SevenNet-l3i5 (machine-learned potential) predicts that the (001) CrB-type nickel monoboride surface (d_slab = 7.4 Å) has a specific surface energy of 2.03 J/m^2.

SOGGA predicts that the (100) tetragonal Nb5 Ta4 surface (I4/mmm) (d_slab = 19.7 Å) (remark: doubtful: it includes the strain energy of another functional's geometry) has a specific surface energy of 2.77 J/m^2.

PBEsol predicts that the (110) surface of DyAg2In (Fm-3m) (4.9 Å film) has a specific surface energy of 0.92 J/m^2.

HSE06 gives the (101) tetragonal Ga6 Y1 surface (P4/nbm) (d_slab = 4.6 Å) (remark: doubtful: it includes the strain energy of another functional's geometry) a specific surface energy of 0.94 J/m^2.

SG4 predicts that the (100) orthorhombic Ba6 In1 Mg2 surface (Fmmm) (d_slab = 9.1 Å) (remark: doubtful: it includes the strain energy of another functional's geometry) has a specific surface energy of 0.41 J/m^2.

r2SCAN gives the (100) surface of HfTiNiSi2 (I-4m2) (5.7 Å film) a specific surface energy of 1.75 J/m^2.

PBEsol gives the (110) tetragonal Cr2 W3 surface (P4/mmm) (d_slab = 6.4 Å) a specific surface energy of 3.55 J/m^2.

HSE06 gives the (110) tetragonal Ni4 Ru1 surface (I4/m) (d_slab = 11.9 Å) (remark: doubtful: it includes the strain energy of another functional's geometry) a specific surface energy of 2.55 J/m^2.

EAM (force field) predicts that the (100) tetragonal Al2 Ni1 surface (I4/mmm) (d_slab = 10.0 Å) has a specific surface energy of 1.37 J/m^2.

HSE06 predicts that the (100) surface of Mg2Ir3Zn6 (C2/m) (8.6 Å film) (remark: doubtful: it includes the strain energy of another functional's geometry) has a specific surface energy of 1.47 J/m^2.

LDA predicts that the (001) tetragonal cadmium diarsenide surface (P4_12_12) (d_slab = 15.5 Å) (remark: doubtful: it includes the strain energy of another functional's geometry) has a specific surface energy of 0.46 J/m^2.

PBEsol gives the (001) tetragonal In6 Ir4 Sr1 surface (I-42m) (d_slab = 5.0 Å) a specific surface energy of 1.45 J/m^2.

r2SCAN+SOC gives the (010) orthorhombic S2 Sc2 Te1 surface (Immm) (d_slab = 12.6 Å) (remark: doubtful: it includes the strain energy of another functional's geometry) a specific surface energy of 0.42 J/m^2.

r2SCAN gives the (001) monoclinic aluminum niobate surface (d_slab = 18.5 Å) a specific surface energy of 0.88 J/m^2.

SevenNet-0 (machine-learned potential) gives the (010) surface of Ti2TaNbO8 (Immm) (9.9 Å film) a specific surface energy of 0.95 J/m^2.

r2SCAN predicts that the (100) orthorhombic Ga1 Sb3 Sn1 Zn1 surface (Imm2) (d_slab = 8.8 Å) (remark: doubtful: it includes the strain energy of another functional's geometry) has a specific surface energy of 0.56 J/m^2.